HSE gives Na2CuBi3ZrS8 (space group C2/m, no. 12) an average of the 6 shortest interatomic distances from the Cu site of 2.761 Å.